Simulation summary

We ran DFT-PBEsol on BaScF5 in P4/mmm and found that its bulk modulus is 103 GPa.

We ran rVV10 on PbZnTe2 in P3m1 and found that its bulk modulus is 24 GPa.

We ran HSE06+D3(BJ) on ordered AuBr0.5I0.5 in P-42_1m (remark: doubtful: it relaxed to a cell whose proportions differ from the given one's by over 8%) and found that its bulk modulus is 19 GPa.

When NbVN2 in P3m1 is calculated with DFT-PBEsol, the bulk modulus is 245 GPa.

When TiIn3 in I4/mmm is calculated with HSE12s, the bulk modulus is 84 GPa.

When Cs3K2AuSb2 in R-3m is calculated with DFT-PBEsol, the bulk modulus is 16 GPa.

We ran DFT-PBEsol on Ba2LaS3 in P-3m1 and found that its bulk modulus is 59 GPa.

When LaYSbSe in P2/m is calculated with DFT-PBEsol, the bulk modulus is 69 GPa.

We ran MACE-MPA-0 (machine-learned potential) on Ca2TlInBr5Cl in P1 and found that its bulk modulus is 18 GPa.

When CsAlSi in P6_3/mmc is calculated with DFT-PBEsol, the bulk modulus is 32 GPa.

When Co2Al2Si in P-3m1 is calculated with DFT-PBEsol, the bulk modulus is 173 GPa.

We ran DFT-PBEsol on ordered Hf0.5Zr0.5TaSi in Fmm2 and found that its bulk modulus is 181 GPa.